1. Cs₂Cr₃S₄ [Cm, #8]: r²SCAN+rVV10 atomic volume 26.4 Å³ per atom
2. Cs5Cu4O9 [Immm]: r2SCAN magnetic moment 0.00 μ_B/atom
3. YMgScSe₄ [Imma, #74]: r2SCAN enthalpy of formation -1.90 eV per atom
4. NdTmS₃ [P2₁/m, #11]: r²SCAN+rVV10 atomic volume 22.4 Å³ per atom
5. Li₂LuYO₄ [Pc, #7]: HSE06 theoretical minimum direct energy gap 6.07 eV, ρ 6.63 g/cm3
6. CrTc₂O₈ [C2/m, #12]: r²SCAN+rVV10 enthalpy of formation -1.66 eV per atom
7. VFeNi₆ [P4/mmm, #123]: r²SCAN+rVV10 maximum local magnetic moment 3.29 μ_B, μ_0M_s 0.70 T, magnitude of the spin polarization at the Fermi level 3 %, lowest energy among non-FM spin configurations, referenced to FM 24 meV per magnetic atom
8. Fe2Sn3Sb [Fmm2]: PBE enthalpy of formation 0.05 eV per atom